{"formula": "Rb3YSb2O6", "sg": "P-3m1, #164", "xc": "r2SCAN meta-GGA", "hole eff. mass (ab plane) [m_0]": 1.1, "hole effective mass along the c axis [m_0]": 1.5}
{"formula": "MnPdPtO6", "sg": "P-31c", "xc": "r2SCAN meta-GGA", "hole eff. mass (ab plane) [m_0]": 4.0, "hole effective mass along the c axis [m_0]": 3.3}
{"formula": "Cs4Sm3TmSe8", "sg": "R-3m, #166", "xc": "r2SCAN+rVV10", "hole eff. mass (ab plane) [m_0]": 0.53, "hole effective mass along the c axis [m_0]": 3.6}
{"formula": "C7H5O2I", "sg": "P21, #4", "xc": "r2SCAN+rVV10", "effective hole mass 22° away from the [10−1] direction [m_0]": 1.2, "effective hole mass along a direction tilted 37° from the normal to the b–c plane [m_0]": 6.1, "mh* (∥ b) [m_0]": 14}